Simulation summary

Formula; Symmetry; System; Theory; Remark; Result
ZrS2 (zirconium sulfide); R-3m; sheet, 4 monolayers; r²SCAN+D3(BJ); -; average electron effective mass 0.49 m₀
SrMgZnGa2 intermetallic; I-4m2; substitutional cadmium impurity at the gallium site, 1 out of 10; r²SCAN+SOC; doubtful: it includes the strain energy of another functional's geometry; energy of substitution 0.6 eV
CaAs2; P21/m; (010) surface, 5.7 Å film; hybrid DFT (HSE06); -; theoretical electronic band gap 0.3 eV
Hf3Zn3N (hafnium zinc nitride); Fd-3m; substitutional zirconium impurity at the hafnium site, 1 out of 12; DFT-PBEsol; -; electronic DOS in a window of about ±0.4 eV centered on the Fermi energy 0.586 states/eV per atom
ZrSnPtS6; P3m1; Ta substituting for Zr, 1 in 4; DFT (LDA); doubtful: it includes the strain energy of another functional's geometry; energy of substitution 1.7 eV
Sc3Pt2 intermetallic; P-3m1; -; SevenNet-l3i5 (machine-learned potential); -; average volume per atom 21 Å^3/atom
Ga2AlN2As; Pm; neutral arsenic-on-gallium antisite defect (site 1 of 4), 24-atom host supercell; DFT (r2SCAN); -; "avg. 1NN radial relaxation around the defect (+ outward, − inward) 0.133 Å; maximum atomic displacement in the host lattice 0.631 Å"
Sr6TeSe2I6; C2/m; -; MACE-MPA-0+D3(BJ) (machine-learned potential); -; average volume per atom 39 Å^3/atom
Hf2TiMoN2 (hafnium titanium molybdenum nitride); Amm2; substitutional sulfur impurity at the nitrogen site (next to 4 Hf, 1 Mo and 1 Ti), 1 out of 8; MS-PBEl; -; electronic DOS in a window of about ±0.4 eV centered on the Fermi energy 0.561 states/eV per atom
VFeGa intermetallic; -; (110) film, around 10 Å in thickness; DFT-PBEsol; -; "unit-cell edge length a 4.020 Å; unit-cell parameter b 8.984 Å; mean NN distance 2.341 Å; z_max − z_min of the atomic positions 8.622 Å"
wurtzite MgSe; -; substitutional germanium impurity at the selenium site, 1 out of 24; MGGAC; -; "total spin magnetic moment of the cell 1.993 μB; largest atomic spin magnetic moment 0.627 μB"
Sr2PdAuIn4 intermetallic; Amm2; (010) surface, film 11.4 angstroms in thickness; hybrid DFT (HSE06); doubtful; electronic DOS in a window of about ±0.2 eV centered on the Fermi energy 0.433 states/eV per atom